| Crystal | Space group | Case | Method | Result |
|---|---|---|---|---|
| ordered CuIn0.5Al0.5O2 | P-3m1 | - | r²SCAN+rVV10 | calculated band gap 1.03 eV |
| HfGe2 | Cmcm | (001) slab, 9.4 Å film | DFT (PBE) | work function 4.21 eV |